| Crystal | Space group | Case | Method | Remark | Result |
|---|---|---|---|---|---|
| In5GaAs6 | P3m1 | neutral arsenic vacancy (site 3 of 6), relative to the pure elements, supercell of 36 atoms | PET-OMAD-S (machine-learned potential) | - | formation enthalpy 2.15 eV |
| PdAgTl2Cl6 | Fm-3m | - | DFT-HSE06 | - | DOS within ~0.4 eV of E_F 0.232 states/eV per atom |
| TiMoSn | I4/mmm | (110) face, 8.9 Å slab | SCAN+rVV10 | doubtful: it includes the strain energy of another functional's geometry | γ_surf 1.83 J m-2 |
| Co2NiCu3 | P3m1 | - | vdW-DF-cx | doubtful: it includes the strain energy of another functional's geometry | ΔE_f 0.09 eV/atom |
| CrB-type nickel monoboride | - | (001) face, 8.9 Å slab | DFT-PBEsol | - | DOS within ~0.2 eV of E_F 0.287 states/eV per atom |
| Sc8Te | P-62m | (10-10) surface, 7.2 Å film | r2SCAN+SOC | - | calculated E_gap 0.00 eV |
| ordered BaSe0.5Te0.5 | P4/mmm | neutral barium vacancy (next to 4 Se and 2 Te), 32-atom host supercell | DFT-r2SCAN | doubtful: the moment doesn't fit the electron count, so bands are partly filled on this k-mesh | M_tot per cell 1.83 Bohr magnetons; largest local magnetic moment (spin contribution) 0.258 Bohr magnetons |
| Cd5Hg3Se6Te2 | P1 | substitutional bismuth on the tellurium site (next to 2 Cd and 2 Hg), on 1 of 4 sublattice sites | rVV10 | doubtful: it includes the strain energy of another functional's geometry | ΔE_sub 1.34 eV |